Simulation summary

Compound, Space group, Case, Method, Remark, Formation energy with the Fermi level at midgap [eV]
3R-molybdenum disulfide, -, "F substitutional on S (FS), site 3a at 0 0 0.42, in the growth that favours it most", r²SCAN+rVV10 with HSE06 band edges, -, 1.43
RbTmP₄O₁₂, P2₁/c, "Rb vacancy (VRb), in the growth that favours it most", r²SCAN with HSE06 band edges, further charges may be stable, -0.80
Ba₂LaBiO₆, C2/m, "N substitutional on O (NO), site 8j at 0.04 0.26 0.31, in the growth that favours it most", r²SCAN with HSE06 band edges, further charges may be stable, 4.32
CuHg₂BS₄, I4̄, "H interstitial (Hᵢ), in the growth that favours it most", r²SCAN with HSE06 band edges, -, 1.11
Ru2Si3, Pbcn, "C on Si's site, site 8d at 0.13 0.4 0.4, in the growth that favours it most", r²SCAN with HSE06 band edges, -, 3.35
Zn₄B₆O₁₃, I4̄3m, "B vacancy (VB), in the growth that favours it most", r²SCAN with HSE06 band edges, -, 5.80
perovskite calcium zirconium sulfide, -, "Al substitutional on Zr (AlZr), in the growth that favours it most", r²SCAN with HSE06 band edges, -, 0.96
Al₂CS, P4̄m2, "S vacancy (VS), in the growth that favours it most", r²SCAN with HSE06 band edges, further charges may be stable, 1.05
palmierite-type barium orthovanadate, -, "H interstitial (Hᵢ), in the growth that favours it most", r²SCAN with HSE06 band edges, further charges may be stable, 0.47
arsenic triselenide, P1̄, "F substitutional on Se (FSe), site 2i at 0.32 0.78 0.89, in the growth that favours it most", r²SCAN+rVV10 with HSE06 band edges, -, 1.01
Ba₄B₂ON₄, Cmce, "C substitutional on N (CN), in the growth that favours it most", r²SCAN with HSE06 band edges, -, 1.36
YZnPO, R3̄m, "P antisite on the O site (PO), in the growth that favours it most", r²SCAN with HSE06 band edges, -, 2.12
Sr₃Mg₂Cu₂As₄, P3̄m1, "C substitutional on As (CAs), site 2d at 1/3 2/3 0.61, in the growth that favours it most", r²SCAN with HSE06 band edges, -, 2.17
BeZnSi₂P₄, I4̄, "Zn antisite on the Be site (ZnBe), in the growth that favours it most", r²SCAN with HSE06 band edges, -, 0.02
3R-tungsten diselenide, -, "Ni substitutional on W (NiW), in the growth that favours it most", r²SCAN+rVV10 with HSE06 band edges, -, 2.39
tetragonal sodium borohydride, P4₂/nmc, "Na vacancy (VNa), in equilibrium with the phases into which the crystal would decompose", r²SCAN with HSE06 band edges, -, 2.36
chalcopyrite-ordered GaSb₀.₅As₀.₅, -, "native Sb interstitial (Sbᵢ), in the growth that favours it most", r²SCAN+rVV10 with HSE06 band edges, -, 3.80
ordered SrSe₀.₂₅S₀.₇₅, C2/m, "Cl substitutional on S (ClS), site 2d at 0 0.5 0.5, in the growth that favours it most", r²SCAN+rVV10 with HSE06 band edges, -, -1.42
KBi₂CuS₄, Cmc2₁, "S vacancy (VS), site 4a at 0 0.43 0.01, in the growth that favours it most", r²SCAN with HSE06 band edges, further charges may be stable, 0.97
BaAs2O6, C2/c, "interstitial O, in the growth that favours it most", r²SCAN with HSE06 band edges, -, 3.10
Mg₂GaSbN₄, Pmn2₁, "Sb antisite on the Ga site (SbGa), in equilibrium with the phases into which the crystal would decompose", r²SCAN with HSE06 band edges, -, 0.57
orthorhombic lanthanum rhodate, -, "O vacancy (VO), site 8d at 0.2 0.55 0.7, in the growth that favours it most", r²SCAN with HSE06 band edges, further charges may be stable, 1.85
Rb4ThMo4O16, C2/c, "Rb vacancy, site 8f at 0.23 0.25 0.65, in the growth that favours it most", r²SCAN with HSE06 band edges, -, 0.86
yttrium(III) selenide, Fddd, "native Se interstitial (Seᵢ), in the growth that favours it most", r²SCAN+rVV10 with HSE06 band edges, further charges may be stable, 1.10